Calculated properties

SnSi<sub>3</sub>C<sub>2</sub>Ge<sub>2</sub> (space group P3m1), neutral Ge-on-Si antisite (site 1 of 6), 48-atom supercell, elemental reference states by rMS-RPBEl (remark: doubtful: it includes the strain energy of another functional's geometry) → defect formation enthalpy ΔH<sub>f</sub> 0.47 eV
Pt4PdCu4 (space group I4/mmm), neutral H interstitial, 27-atom cell, from the pure elements by DFT (PBEsol) → defect formation enthalpy ΔH<sub>f</sub> 0.10 eV
Ca<sub>2</sub>Cu<sub>3</sub>Ga (space group P6<sub>3</sub>/mmc), neutral vacant Ga site, 36-atom supercell, elemental reference states by r2SCAN meta-GGA → defect formation enthalpy ΔH<sub>f</sub> 2.25 eV
Ti<sub>2</sub>WAl (space group P4/mmm), neutral Al-on-W antisite, 32-atom supercell, elemental reference states by PET-OMat-S (machine-learned potential) → defect formation enthalpy ΔH<sub>f</sub> -0.68 eV